DFT results

At the rev-vdW-DF2 level, tetragonal SnCuO2 [P4mm] shows an atomic volume of 15.5 Å3/atom.